Q: What does r2SCAN give for Cd4Bi2O [I4/mmm] (remark: without LO-TO splitting)?
A: The highest phonon wavenumber at q = 0 (without LO–TO splitting) is 275 cm^-1.

Q: What does PBEsol give for TaGaF6 [Fm-3m] (remark: without LO-TO splitting)?
A: The highest phonon wavenumber at q = 0 (without LO–TO splitting) is 679 cm^-1.